Calculated properties

According to r2SCAN+rVV10 on rev-vdW-DF2 geometries, an ordered monolayer of the alkyne C6H10 (R-C≡CH → RCC* + ½ H2, R = butyl) on bare Ir(111) (remark: this kind of calculation missed its lab check) has a grafting density giving the lowest per-molecule energy (of 3.93, 4.49 and 5.24) of 3.93 molecules/nm². According to DFT (r2SCAN), a Ga atom (bonded to 5 O at 1.84 to 2.08 Å) in amorphous GaZnO_x (Ga/Zn = 5/1) (defect-free, quenched sample 7) (remark: such values missed their lab check; a learned potential made the glass) has a ⁷¹Ga quadrupole coupling C_Q (eQV_zz/h) of 22.5 MHz and an electric-field-gradient (EFG) asymmetry η of 0.65. According to LAK on r2SCAN geometries, an O atom (bonded to 1 In and 3 Zn; 2.52 Å from the defect) at interstitial H (charge -1; as a hydroxyl; nearest metals Zn at 2.3 Å, Zn at 2.4 Å, Zn at 2.5 Å, Zn at 2.5 Å and Zn at 2.5 Å) in amorphous InZnO_x (In/Zn = 1/3) (remark: such values missed their lab check; a learned potential made the glass; it may ionize in a larger cell; metals trap two of the electrons, and in HSE06 such forms are almost never as stable as charge +1) has a ¹⁷O QCC (C_Q) of 1.66 MHz. At the harmonic transition-state theory on r2SCAN+rVV10//rev-vdW-DF2 level, the reaction AlH3(N(CH3)3)* → AlH3* + N(CH3)3* on Al-terminated Al3Ti(110) precovered with 17.9 Ti per nm² (1.4 nm² cell) (remark: the same calculation in rev-vdW-DF2 missed its lab check on clean surfaces' barriers; may include the slab's own magnetism; the program warned about an electronic state; an adsorbed state may be short-lived; it may split as it lands; the surface itself rearranges; may be too fast, as any rise to the separated fragments isn't counted; further bonds break past the saddle) shows a log10 of the forward rate coefficient in s⁻¹ at 200 °C of 5.8, a log10 of the forward rate coefficient in s⁻¹ at 300 °C of 7.3 and a log10 of the forward rate coefficient in s⁻¹ at 400 °C of 8.3. According to r2SCAN+rVV10, the reaction O-H* + O-Ti(OEt)3* → (O)2Ti(OEt)2* + EtOH (later ligand exchange; following O-H* + Ti(OEt)4 → O-Ti(OEt)3* + EtOH; the grafted Ti is bonded to one O of the surface) on amorphous SiO2 with 4.1 OH per nm² (1.45 nm² cell) (remark: one patch of a glass that a learned potential made) has a TS bond length of the new H-O bond of 1.25 Å, a TS bond length of the new Ti-O bond of 2.25 Å, a TS bond length of the scissile O-H bond of 1.17 Å, a TS bond length of the scissile Ti-O bond of 1.98 Å and an imaginary wavenumber of the transition state (lower limit) of 668 1/cm. At the HSE06 on r2SCAN geometries level, an In atom (bonded to 6 O; 3.99 Å from the defect) at an O vacancy holding one H (charge -1; as H on metal; the missing O was bonded to 2 In and 2 Zn; nearest metals Zn at 1.8 Å, In at 1.9 Å, In at 1.9 Å, Zn at 2.5 Å and Zn at 3.1 Å) in amorphous mixed oxide of indium, gallium and zinc in the atomic proportions 5:1:6 (remark: such values missed their lab check, which had only other elements; a learned potential made the glass; the structure isn't a minimum in HSE06; metals trap two of the electrons, and in HSE06 such forms are almost never as stable as charge +1) shows a QCC C_Q for In-115 of -155 MHz. According to DFT (r2SCAN), GaN with dual cation substitution by Mg (16.7%) and Ti (16.7%) in the layered-hexagonal (h-BN-type) phase, layers held planar (clamped to the wurtzite phase's (0001) plane at 0% biaxial strain, one quasi-random Ga32Mg8Ti8N48 cell) (remark: not checked against measurements) has an a of 3.235 Å and a lattice constant c of 4.833 Å. According to G0W0@ωB97X-D3(BJ)//ωB97X-D3(BJ), gaseous Cu(acac)(C2H4) (name: (acetylacetonato)(ethylene)copper) (remark: not checked against measurements) has a binding energy of the occupied level numbered 25 from the HOMO, degenerate sets counted once of 24.3 eV, a binding energy of the occupied level numbered 26 from the HOMO, degenerate sets counted once of 24.9 eV and a binding energy of the occupied level numbered 27 from the HOMO, degenerate sets counted once of 31.0 eV. At the r2SCAN+rVV10 level, Ta(NtBu)(NEt2)3 adsorbed on hydroxylated rutile SnO2(110), with 4.7 terminal OH and 4.7 bridging OH per nm² (coverage 0.58 per nm², intact) (remark: not checked against measurements; the gap nearly closes, so it's sensitive to the cell and method; depends on the slab's thickness; at best metastable, as a reacted form is lower in r2SCAN+rVV10) shows an Ead (negative values indicate attraction to the surface) of -1.17 eV. According to DFT (r2SCAN), the recoil ejection of NH from the surface of GaN(10-10), with one OH on each top Ga and one H on each top N (kick along the outward normal to the group NH as a whole, which has 3 N-Ga bonds to the surface and whose N lies 2.22 Å below the highest atom, 0.99 nm² cell at 0 K) has a pre-kick mean N-Ga bond length to the surface of 1.94 Å, a N-H bond length within the group before the kick of 1.03 Å, a total QTAIM charge of the group prior to recoil of -1.05 e, an initial Bader charge of the N recoil atom of -1.53 e and an avg. Bader charge (bonded Ga neighbors, pre-kick) of 1.65 e. At the HSE06 on r2SCAN geometries level, an In atom (bonded to 5 O; 3.91 Å from the defect) at interstitial H (charge -1; as H on metal; nearest metals In at 2.0 Å, In at 2.1 Å, In at 2.4 Å, In at 2.8 Å and In at 3.3 Å) in am-In2O3 (remark: such values missed their lab check, which had only other elements; a learned potential made the glass; usually not the lowest form at this charge) shows a QCC C_Q for In-115 of -326 MHz. According to PBEsol on HSE06 geometries, a complex of titanium incorporated on the aluminum sublattice and germanium incorporated on the aluminum sublattice in 2H-AlN (charge -1, spin 1/2, about Cs symmetry, nucleus: Al with 4 N at 1.88 to 1.90 Å, 3.05 Å from the atom with the most spin, mean of 2 alike) (remark: the isotropic part lacks core polarization) has an a_iso(²⁷Al) of 13.5 MHz and an axial part b of the aluminum-27 hyperfine interaction (A∥ = A_iso + 2b) of -0.45 MHz. According to RPBE on r2SCAN+rVV10 geometries, a shorted capacitor of polar (Pca21) Hf0.5Zr0.5O2 (001) on Ti-ended TiN(111) and under Ir(111) (8 cation planes thick, ordered alloy, rock-salt TiN and fcc Ir strained to fit the film, abrupt single-domain model, polarization counted from cubic fluorite, at the bottom electrode) (remark: the same calculation in r2SCAN+rVV10 missed its lab check; the top electrode is strained by up to 6.9%; includes any change in the interface's bonding) has an electron barrier change ΔΦn upon polarization switching (away from the electrode minus toward it) of 0.62 eV. According to r2SCAN molecular dynamics, the recoil ejection of AlBr from the surface of initially bare Al(111), then modified (added Br: 1.2 per nm²) (kick along the outward normal to the group AlBr as a whole, which has 6 Al-Al bonds to the surface and whose Al lies 2.37 Å below the highest atom, 0.83 nm² cell at 0 K, one trajectory after a recoil of 2.963 eV) has a magnetic moment summed over the atomic spheres of the AlBr at 23.37 fs of 0.00 μ_B, a magnetic moment summed over the atomic spheres of the AlBr at 46.72 fs of 0.00 μ_B, a magnetic moment summed over the atomic spheres of the AlBr at 70.09 fs of 0.00 μ_B, a magnetic moment summed over the atomic spheres of the AlBr at 101.26 fs of 0.00 μ_B, a magnetic moment summed over the atomic spheres of the AlBr at 144.11 fs of 0.00 μ_B and a magnetic moment summed over the atomic spheres of the AlBr at 202.55 fs of 0.00 μ_B. At the ωB97M-V//r2SCAN+rVV10 level, the ligand transfer F* + SiF3Cl → Cl* + SiF4, which hands Cl to a top Ga atom (originally bonded to 3 F and 2 O) on fluorinated β-Ga2O3(010), with 11.6 F per nm² (1.37 nm² cell) (remark: not checked against measurements; the surface is metastable, as it has a lower form) shows an energy of the deepest minimum found relative to the separated reactants of -1.60 eV. At the optB88-vdW//rev-vdW-DF2 level, the reaction Al(CH3CH(CH2)CH3)3* → Al(CH3CH(CH2)CH3)2* + CH3CH(CH2)CH3* on Al/Ni-terminated NiAl(110) precovered with 1.8 acac per nm² (1.64 nm² cell, acac: acetylacetonate) (remark: the same calculation in rev-vdW-DF2 missed its lab check on clean surfaces' barriers) shows an intrinsic activation energy of the surface step, from the adsorbed reactant of 0.27 eV, an Ea,app (from the gas-phase reactant) of -1.25 eV and a change in transition-state energy from the clean surface, with both energies relative to the gas of -0.02 eV. At the DFT (PBEsol) level, GB diffusion of Cl in the Σ5 (310)[001] symmetric tilt GB of fcc Ag (remark: the same calculation in r2SCAN missed its lab check) shows an energy of substitutional Cl above the most favourable Cl configuration there of 0.00 eV, an energy of substitutional Cl paired with an Ag-site vacancy, relative to the lowest-energy Cl state there of 0.23 eV and an interstitial or interstitialcy Cl defect energy, with the most stable Cl state there as zero of 0.23 eV. At the DFT (r2SCAN) level, the 12 O atoms (those within 4 Å of the defect) at an O vacancy (charge +2; the missing O was bonded to 1 Ga and 2 Zn; nearest metals Zn at 2.1 Å, Ga at 2.1 Å, Zn at 2.9 Å, In at 2.9 Å and Ga at 3.1 Å) in amorphous InGaZnO4 quenched at 3 K/ps (remark: not checked against measurements; a learned potential made the glass; includes a lasting rearrangement of the glass; without the cell's charged background, about 0.2 eV higher per unit of positive charge) shows an initial-state contribution to the mean oxygen 1s binding-energy shift from the same atoms in the absence of the defect of -0.01 eV. According to DFT (r2SCAN), a free-standing 0.85 nm thick (11-20) film of Al3Ir [P63/mmc] (4 atomic layers, 300 K, current along [1-100], by projection on atomic spheres) has a G_layer/G_total (ballistic, layer 1 from the top, Al/Ir) of 29.8 % and a G_layer/G_total (ballistic, layer 2 from the top, Al/Ir) of 20.2 %. According to TASK on r2SCAN geometries, ZnTe (F-43m) with Li replacing 1.56% of the Zn atoms (2.8×10²⁰ cm⁻³) (periodic array of neutral dopants, at the undoped r2SCAN+rVV10 lattice, no spin-orbit coupling) (remark: not checked against measurements) has a hole Fermi energy measured down from the top of the valence band of 0.101 eV and a conduction band minimum relative to the Fermi level of 2.728 eV. At the RPBE//rev-vdW-DF2 level, the reaction Ru(acac)3(g) + 27/10 SiH4(g) → Ru(s) + 27/10 SiH3OC(CH3)(CHC(CH3)(O))(g) + 3/10 CO2(g) + 6/5 CH4(g) (acac: acetylacetonate) (remark: this method missed its lab check, putting depositions too far uphill) shows an E_elec(products) − E_elec(reactants) of -2.61 eV, a Gibbs free energy of reaction at 200 °C and 1 bar partial pressure of each gas of -3.03 eV, a Gibbs free energy of reaction at 300 °C and 1 bar partial pressure of each gas of -3.16 eV and a Gibbs free energy of reaction at 400 °C and 1 bar partial pressure of each gas of -3.29 eV. According to B3LYP-D4/C-PCM, the H3O⁺-assisted aqueous reaction of HF with the low-k SiOCH model cluster Si(OSiH3)2(OH)-CH3 that breaks the Si–C bond (3 further explicit waters, etchant at 1 mol/L, its parts already together, associative path) (remark: this method missed its lab check) has a ΔG at 25 °C from the lower to the upper of the two points defining the ωB97M-V barrier of 184.1 kJ mol⁻¹. According to hybrid DFT (HSE06), a complex of carbon incorporated on the boron sublattice and beryllium incorporated on the boron sublattice in h-BN (at the measured lattice, charge -1, spin 1/2, about Cs symmetry, nucleus: B with 3 N at 1.41 to 1.48 Å, 2.47 Å from the atom with the most spin) (remark: in a test radical the isotropic part was over 25% off the all-electron value) has an isotropic ¹¹B hyperfine coupling constant of 5.36 MHz and a dipolar hyperfine coupling T of ¹¹B (A∥ = a_iso + 2T) of 5.49 MHz. At the r2SCAN on HSE06 geometries level, a complex of copper in an interstitial position and strontium incorporated on the hafnium sublattice in monoclinic HfO2 [P21/c] (charge 0, spin 1/2, about C1 symmetry, nucleus: O with 1 Cu at 1.91 Å, 2 Hf at 2.04 to 2.14 Å and 1 Sr at 2.36 Å, 1.91 Å from the atom with the most spin) shows a ¹⁷O CQ of -4.44 MHz and a N↑ − N↓ in the atom's Voronoi cell of 0.103 electrons.